Calculations on the Ru<sub>C</sub> defect in cubic C (space group #227) (net spin 0 μB at charge 0 and 1 μB at charge -1) with HISS (remark: such values missed their lab check) yield an emission FWHM at 0 K for electron capture in charge state 0 of 0.22 eV and a PL FWHM (0 K, hole capture, initial charge -1) of 0.28 eV. With DFT-PBEsol, we obtain for the polar Pca2₁ phase of ZrO<sub>2</sub> with 3.12 cat.% Lu and 3.12 cat.% Ta (stress-free, one quasi-random Zr30LuTaO64 cell) (remark: not checked against measurements) an a lattice parameter of 5.257 Å, a b lattice parameter of 5.051 Å and a unit-cell dimension along the c axis of 5.072 Å.